Computed values

According to r2SCAN, Sc8In7HfF48 (R-3) (remark: the magnetic order is undecided) has a max. atomic moment of 0.21 μB and a spontaneous magnetization of 0.01 T.

At the r2SCAN+rVV10 level, Mn2RhTe6 (P-31m) shows a max. atomic moment of 3.60 μB, a spontaneous magnetization of 0.00 T, an abs((N_↑ − N_↓)/(N_↑ + N_↓)) at EF of 0.00 % and an energy of the lowest non-ferromagnetic order relative to the ferromagnetic state of -9 meV per magnetic atom.

At the HSE06 level, GeV2O6 (P42/mnm) shows a max. atomic moment of 0.80 μB, a spontaneous magnetization of 0.00 T and an energy of the lowest non-ferromagnetic order relative to the ferromagnetic state of -9 meV per magnetic atom.

According to r2SCAN, Fe8Al (I4/mmm) has a max. atomic moment of 2.77 μB, a spontaneous magnetization of 2.24 T, an abs((N_↑ − N_↓)/(N_↑ + N_↓)) at EF of 47 % and an energy of the lowest non-ferromagnetic order relative to the ferromagnetic state of 220 meV per magnetic atom.

According to HSE06, La17Sc6MoO36 (P1) (remark: the magnetic order is undecided) has a max. atomic moment of 1.79 μB and a spontaneous magnetization of 0.04 T.

According to r2SCAN, URh2Sn (I4/mmm) has a max. atomic moment of 2.06 μB, a spontaneous magnetization of 0.41 T, an abs((N_↑ − N_↓)/(N_↑ + N_↓)) at EF of 43 % and an energy of the lowest non-ferromagnetic order relative to the ferromagnetic state of 22 meV per magnetic atom.

According to PBE0, Be8CoAl8Si7N24 (P1) (remark: the magnetic order is undecided) has a max. atomic moment of 2.94 μB and a spontaneous magnetization of 0.13 T.

According to r2SCAN, FePd2Au (P4/mmm) has a max. atomic moment of 3.57 μB, a spontaneous magnetization of 0.00 T, an abs((N_↑ − N_↓)/(N_↑ + N_↓)) at EF of 0.00 % and an energy of the lowest non-ferromagnetic order relative to the ferromagnetic state of -74 meV per magnetic atom.

At the r2SCAN+U level, Sr5Cr5O14 (R-3m) shows a max. atomic moment of 2.30 μB, a spontaneous magnetization of 0.00 T, an abs((N_↑ − N_↓)/(N_↑ + N_↓)) at EF of 99 % and an energy of the lowest non-ferromagnetic order relative to the ferromagnetic state of -68 meV per magnetic atom.

At the r2SCAN level, Y3GaO (Cmcm) shows a max. atomic moment of 0.11 μB, a spontaneous magnetization of 0.00 T and an abs((N_↑ − N_↓)/(N_↑ + N_↓)) at EF of 0.00 %.

According to r2SCAN+U, AgV(SO4)2 (C2/m) (remark: the magnetic order is undecided) has a max. atomic moment of 1.58 μB, a spontaneous magnetization of 0.15 T and an energy of the lowest non-ferromagnetic order relative to the ferromagnetic state of 0.0 meV per magnetic atom.

According to r2SCAN, ZrTaCo4 (F-43m) has a max. atomic moment of 1.44 μB, a spontaneous magnetization of 0.72 T, an abs((N_↑ − N_↓)/(N_↑ + N_↓)) at EF of 45 % and an energy of the lowest non-ferromagnetic order relative to the ferromagnetic state of 28 meV per magnetic atom.